GW (G₀W₀@r²SCAN) run on Pb4SnSe2Te3 in R-3m finished: calculated bandgap energy = 0.66 eV